Task: estimate the r2SCAN meta-GGA result for PbGe(AsO4)2 (#12).
Answer: atomic volume 13.3 A^3/atom